Simulation summary

| formula | system | method | ⟨d(C–Si)⟩ (defect C, 3 neighbors, 64-site cell, 1 k-point) [angstrom] | total magnetic moment (spin contribution) [Bohr magnetons] |
|---|---|---|---|---|
| Si | substitutional Al atom next to C at an interstitial site (Al_Si–C_i), defect charge -1, Cs point symmetry | r2SCAN meta-GGA | 1.780 | 0 |